Calculated properties

crystal	symmetry	case	functional	remark	result
monoclinic SrGeO₃	P2₁/c	(100) surface, terminated by O over Sr, from the bulk band edges	r2SCAN meta-GGA	-	E_vac − E_CBM 1.1 eV
monoclinic Fe₂Co₃Ni₂	C2/m	(100) surface, terminated by Fe over Co	r2SCAN meta-GGA	-	electron work function 4.1 eV
monoclinic TlH₂PO₄	P2₁/c	(100) surface, terminated by half a layer of H over O, from the bulk band edges	HSE06 hybrid DFT	-	VBM depth below vacuum 7.2 eV
monoclinic ordered Hf₀.₅Zr₀.₅O₂	Pc	Y–Y complex (Y_{Hf}–Y_{Hf}), atomically ordered alloy	PBE0	the host may rearrange around Y_Hf–Y_Hf(+2); the host may rearrange around Y_Hf(+1)	association energy (isolated defects minus complex) for (Y_{Hf}-Y_{Hf})²⁺ from Y_{Hf}¹⁺ + Y_{Hf}¹⁺ 0.24 eV
tetragonal RhAsO₄	I4₁md	(101) surface, terminated by half a layer of As over O, from the bulk band edges	HSE06 hybrid DFT	-	VBM depth below vacuum 7.6 eV
monoclinic TlCd₂InCl₈	C2/m	-	r2SCAN+rVV10	-	heat of formation -1.3 eV atom⁻¹
monoclinic ZnPdGaO₄	C2/m	(110) surface, terminated by Zn over 4 O	r2SCAN meta-GGA	-	electron work function 6.0 eV
orthorhombic ThFe₂Al₁₀	Cmcm	(110) surface, terminated by 3 Al over 2 Al	r2SCAN meta-GGA	-	electron work function 3.9 eV
monoclinic Sr₉Cu₂Zn₄O₁₄	C2/m	-	r2SCAN meta-GGA	-	Cu–O nearest-neighbor distance 1.78 angstrom; Zn–O nearest-neighbor distance 1.94 angstrom; Sr–O nearest-neighbor distance 2.43 angstrom
Ti6Mn5Pt	Immm	(001) surface, ending in Ti2Mn2 over Ti2Mn2	r2SCAN meta-GGA	-	electron work function 4.5 eV
SrCl2	-	neutral Cl vacancy, fluorite-type, charge 0, unpaired electrons: 1	HSE06 hybrid DFT	this method missed its lab check	E_form vs. ½ Cl₂(g) 4.61 eV
Y2MgSe4	Fd-3m	Br on Se's site, in the growth that favours it most	r2SCAN+rVV10 with HSE06 band edges	-	E_form at the VBM (q = +1) -1.61 eV; E_form at the VBM (q = 0) 0.52 eV